| Crystal | Space group | Functional | Remark | Calculated energy band gap [eV] |
|---|---|---|---|---|
| Cs2AgNbSe4 | Fddd | DD-r2SCANH with spin-orbit coupling | - | 3.49 |
| Na$_{2}$Er$_{2}$B$_{2}$TeO$_{10}$ | P2$_{1}$/c, #14 | HSE | 4f levels left out | 5.05 |
| Mg2B2O5 | P21/c | an optimally tuned hybrid | - | 9.36 |
| HfZr$_{2}$N | Cmc2$_{1}$, #36 | r²SCAN | - | 0.00 |